DFT results

hydroxylated α-Al2O3(0001), with 15.3 bridging OH per nm², band of the bend of OH bonded to two Al (the 3rd highest in wavenumber of 4 such; 2 modes per cell) at the reacting site after the step O-H* + MoOCl4 → O-MoOCl3* + HCl, 1.4 nm² cell | r2SCAN+rVV10 (remark: such values missed their lab check in r2SCAN+rVV10; the product may have lower forms; less sure, as it couples to atoms that were held) | min. harmonic freq. in the band: 835 cm^-1 | ν̃_harm of the band's highest-wavenumber component: 853 cm^-1
low-density a-InGaZnO4 (ρ = 5.53 g/cm³), In atom (neighbours O at 2.06, 2.08, 2.12, 2.21, 2.34 and 2.44 Å; nearest metal Ga at 3.06 Å; 2.89 Å from the defect) at interstitial H (charge 0; as H on metal; nearest metals Zn at 1.8 Å, In at 2.4 Å, Zn at 2.5 Å, In at 2.9 Å and Ga at 3.2 Å) | HSE06 on r2SCAN geometries (remark: a learned potential made the glass; this form is never the stable one in HSE06) | site-projected s spin magnetisation (PAW sphere): -0.001 electrons | p-orbital spin population in the atom's PAW sphere: -0.001 electrons | spin-up minus spin-down d occupation in the atom's PAW sphere: 0.000 electrons
uncovered Mo(110) substrate, one impact of a neutral 15 eV Ar atom, target at 0 K, bombarded at normal incidence, line of incidence 0.87 Å from Mo in the surface plane and 0.84 Å from Mo 2.1 Å beneath it, depth zero at the highest host atom, negative on the vacuum side | r2SCAN molecular dynamics (remark: one trajectory, not a mean) | projectile's kinetic energy 49.4 fs into the simulation: 4.16 eV | projectile's kinetic energy 63.6 fs into the simulation: 4.91 eV | projectile's kinetic energy 76.3 fs into the simulation: 5.90 eV | projectile's kinetic energy 88.3 fs into the simulation: 6.26 eV | projectile's kinetic energy 111.8 fs into the simulation: 6.45 eV | projectile's kinetic energy 123.4 fs into the simulation: 6.46 eV
CaF2 (Fm-3m), (110) surface, fluorite-type structure, 15.4 Å slab, relaxed in the 1×1 cell, cut between atomic planes 1.92 Å apart, with Ca and F outermost on both sides, for the Ca atom 1.85 Å below the outermost atom | r2SCAN meta-GGA | out-of-plane displacement Δz from the bulk site (positive outward): 0.08 Å | in-plane shift Δr∥ from the bulk lattice site: 0.00 Å | Bader charge: 1.69 e | minimum Ca-F distance: 2.334 Å